Simulation summary

Formula	Symmetry	Case	Method	Remark	Result
alpha-Al₄C₄Si	-	temperature: 300, grain: 1	r2SCAN	-	r2SCAN Boltzmann-transport lattice thermal conductivity κ_l along the best-conducting direction at room temperature 32.26 W/(m K); Tr(κ_L)/3 of the isotopically pure material at room temperature (BTE, r2SCAN functional) 28.49 W/(m K); Γ_4ph/Γ_total of heat-carrying phonons at room temperature (r2SCAN, BTE) 3.4 %; κ-weighted median phonon MFP (r2SCAN, BTE, 300 K) 47.2 nm; aa component of the lattice thermal conductivity tensor at room temperature (BTE with r2SCAN force constants) 32.26 W/(m K); lattice thermal cond. κ_latt ∥ b (T = 300 K, r2SCAN, Boltzmann eq.) 32.26 W/(m K)
PdGeTe4	P-3m1	-	rev-vdW-DF2	-	mass per unit volume 7.26 g cm⁻³; energy relative to competing phases 38 meV atom⁻¹; DOS at E_F 0.62 per eV per atom
ZrTa2C3	P-3m1	-	r2SCAN	-	G-modulus 215 GPa; elastic modulus (E) 522 GPa
In₂O₇V₂	C2/m	double counting: fixed, bands: r2scan, kelvin: 600, wavelength: 633	r2SCAN+DMFT at 600 K with no U on the anions and a fixed double counting, paramagnetic, from the conductivity under 0.5 eV	as a metal, which may be false	plasma energy from the DMFT conductivity integrated up to 0.5 eV 1.51 eV
AuGe₂LaRu	P4/nmm	-	r2SCAN	-	net magnetization 0.00 μB per atom
Hg₃Te₄Zn	I4̄2m	temperature: 300	Boltzmann equation in the hybrid HSE06	k-mesh untested	mean phonon thermal conductivity at room temperature from Boltzmann transport with the HSE06 hybrid functional 1.01 W/(m K); phonon thermal conductivity κ_ph in the direction where it is lowest, from the Boltzmann equation with HSE06 at room temperature 1.01 W/(m K); κ_L,max/κ_L,min at room temperature (HSE06, BTE) 1.01
C₂TaTi	P4/mmm	-	r2SCAN	-	E_form -0.90 eV/atom
ZnIn2SnP4	I-42m	-	AMSET without the carriers' screening of phonons (r2SCAN's bands fitted to HSE06's, with spin-orbit coupling)	-	POP share of the total electron scattering rate at 600 K (pure crystal) 94 %; thermoelectric power factor (PF) anisotropy ratio, best/worst axis, with electron doping optimised for the best axis (AMSET, T = 600 K) 1.3; AMSET-calculated best-axis power factor (PF) at 600 K, maximized over electron concentration 11.0 μW/(cm K²); electrical conductivity at an electron concentration of 10¹⁹ cm⁻³ and 600 K (AMSET) 487 S/cm; μ_e (n = 10¹⁹ cm⁻³, 600 K, AMSET) 304 cm²/(V s)
HfN₄Zr₃ (011̄5) surface	R3̄m	-	r2SCAN	-	E_vac − E_F 2.84 eV
Ba₃WO₆ (tribarium tungstate)	Fm3̄m	-	r2SCAN	-	CBM effective mass 0.70 mₑ
C₃Mo₂Zr₂	R3̄m	-	r2SCAN	-	ω_log (r2SCAN) 25.2 meV; λ_L (clean limit, r2SCAN) 52 nm; r2SCAN superconducting coherence length in the clean limit 52 nm; Fermi-surface variation of the superconducting energy gap Δ calculated with r2SCAN 28 %; λ⟨ω²⟩ (r2SCAN) 1109 meV²
LaGe (lanthanum monogermanide)	Pnma	-	r2SCAN	the magnetic order is undecided	maximum on-site magnetic moment 0.07 Bohr magnetons; saturation magnetization 0.00 T; magnitude of the spin polarisation of the Fermi-level density of states 0.00 %; ferromagnetic stabilization energy relative to the lowest competing magnetic order -3 meV per magnetic atom
OSe₃Zn₄	P4̄3m	-	a thermal average over PBEsol's bands (fitted to HSE06's)	-	HSE06 conductivity effective mass of electrons 0.156 mₑ
AgAsGa₂Se₂	I4̄m2	-	r2SCAN	-	mass per unit volume 5.49 g cm⁻³; energy relative to competing phases 23 meV atom⁻¹; atomization energy per atom 3.23 eV/atom
KLaNaNbO₅	P4/nmm	-	r2SCAN	-	incompressibility 79 GPa
Lu₂TeO₆ (lutetium tellurate)	P4₂/mnm	-	r2SCAN	-	incompressibility 178 GPa
Mg₈O₁₆V₅	P1̄	-	r2SCAN+U	-	E_form -2.76 eV/atom
C₄Mn₃NaO₁₂	C2	-	r2SCAN+U	-	E_form -1.81 eV/atom
Mn3Se2S4	P3m1	-	r2SCAN	-	calculated band gap E_g 0.00 eV
Ba2Sc2O5	Pbam	-	HSE06	-	κ_ph(300 K) along a from HSE06 Boltzmann transport calculations 4.27 W/(m K); bb component of the lattice thermal conductivity tensor at room temperature (BTE with HSE06 force constants) 3.44 W/(m K); κ_L along c at room temperature (HSE06, phonon BTE) 3.54 W/(m K); thermal-conductivity-weighted median phonon mean free path at room temperature from HSE06 BTE calculations 21.1 nm; average lattice thermal conductivity without isotope scattering at room temperature from the Boltzmann transport equation using HSE06 3.76 W/(m K); relative contribution of four-phonon processes to the scattering of heat-carrying modes at room temperature, from the Boltzmann transport equation with HSE06 6.2 %
La2SnO	Cmcm	-	r2SCAN	-	volume per atom 27.7 A^3/atom
double perovskite Ba₂GdO₆Ru	-	-	r2SCAN with the gap of HSE06, with independent particles	-	193 nm k value of the film 0.68; index of refraction of the film at 193 nm 2.63; thickness giving an optical density (OD) of 3 at a wavelength of 193 nm 151 nm
In₄PrRh (101) surface	Pmma	-	r2SCAN+rVV10	-	E_vac − E_F 3.94 eV
CuNaSe₂	Pnnm	-	r2SCANh	-	E_form -0.61 eV/atom